First-principles data

formula & system & functional & remark & harmonic wavenumber of the band's lowest mode [cm-1] & harmonic wavenumber of the band's highest mode [cm-1] \\
\hline
hydroxylated α-cristobalite SiO$_2$(101) (single silanols, 4.9 OH/nm²) & band of the Si-O stretch of OH bonded to Si (mixed with the motion of the slab's own bonds; bend of OH bonded to Si; the higher in wavenumber of 2 such; 2 modes per cell) at the reacting site before the step O-MoCl4* + N2H4 → O-MoCl3(NHNH2)* + HCl (earlier: MoCl5 binds at O-H and loses Cl as HCl), 1.6 nm² cell & r2SCAN+rVV10 & such values missed their lab check in r2SCAN+rVV10 & 963 & 969 \\